Calculated properties

compound  space group  case  theory  computed E<sub>g</sub>^dir [eV]
CSe<sub>2</sub>  P4<sub>2</sub>/mnm  external pressure of 6 GPa  GLLB-SC  1.885